DFT results

At the RPBE level, an isolated Cu adatom on Cu(100) with 0.25 ML of W substituted into the surface layer (remark: the same calculation in r2SCAN+rVV10 missed its lab check on metal adatoms; a lower site may have been missed; the added element's arrangement is assumed) shows an adsorption energy from the free atom (negative if bound) of -2.908 eV.
According to DFT (PBEsol), a lone Cu adatom on the Si-alloyed Ru(0001) surface, with Si in 25% of top-layer sites (remark: the same calculation in r2SCAN+rVV10 missed its lab check on metal adatoms; the added element's arrangement is assumed) has an adsorption energy from the free atom (negative if bound) of -3.407 eV.
At the RPBE level, a single Mo adatom on Ta(110) with Mo in a quarter of its top layer (remark: the same calculation in r2SCAN+rVV10 missed its lab check on metal adatoms; the added element's arrangement is assumed) shows an adsorption energy from the free atom (negative if bound) of -4.876 eV.
According to HSE06+D3(BJ)//r2SCAN+rVV10, an isolated Cu adatom on single-layer MoS<sub>2</sub> (remark: the same calculation in r2SCAN+rVV10 missed its lab check on metal adatoms) has an adsorption energy from the free atom (negative if bound) of -1.463 eV.
At the RPBE level, a single W adatom on one layer of pseudomorphic Mo on W(110) (remark: the same calculation in r2SCAN+rVV10 missed its lab check on metal adatoms; the added element's arrangement is assumed) shows an adsorption energy from the free atom (negative if bound) of -6.053 eV.
At the r2SCAN+rVV10 level, a single Ag adatom on Mo(110) (remark: this method missed its lab check on metal adatoms) shows an adsorption energy from the free atom (negative if bound) of -3.065 eV.
At the rev-vdW-DF2 level, a single Mo adatom on bare tetragonal W2N(001), of the β-Mo2N type (remark: the same calculation in r2SCAN+rVV10 missed its lab check on metal adatoms; the adatom is metastable, as it's lower once it enters or rearranges the surface; the surface is metastable, as it has a lower form) shows an adsorption energy from the free atom (negative if bound) of -4.952 eV.
According to RPBE, a lone Ir adatom on Ir(111) strained biaxially by +1.5% (remark: the same calculation in r2SCAN+rVV10 missed its lab check on metal adatoms) has an adsorption energy from the free atom (negative if bound) of -4.973 eV.
At the RPBE level, a single copper adatom on a bare TiN(100) surface (remark: the same calculation in r2SCAN+rVV10 missed its lab check on metal adatoms; the program warned about an electronic state) shows an adsorption energy from the free atom (negative if bound) of -1.302 eV.
At the HSE06+D3(BJ)//r2SCAN+rVV10 level, a single oxygen adatom on a bare GaN(10-10) surface (remark: not checked against measurements) shows an adsorption energy from the free atom (negative if bound) of -3.124 eV.
At the RPBE level, a single Cu adatom on a monolayer of Cu adopting the in-plane lattice of Co(0001) (remark: the same calculation in r2SCAN+rVV10 missed its lab check on metal adatoms; the added element's arrangement is assumed) shows an adsorption energy from the free atom (negative if bound) of -2.407 eV.